{"formula": "low-density amorphous InGaZnO₄ (5.24 g/cm³)", "case": "Ga atom (bonded to 4 O; 2.55 Å from the defect) at interstitial H (charge -1; as H on metal; nearest metals Ga at 1.6 Å, Ga at 1.8 Å, Ga at 2.6 Å, Zn at 2.7 Å and Zn at 3.4 Å)", "xc": "HSE06 on r2SCAN geometries", "remark": "such values missed their lab check; a learned potential made the glass; usually not the lowest form at this charge; the sign means little, as η is near 1", "⁷¹Ga QCC (C_Q) [MHz]": 6.6}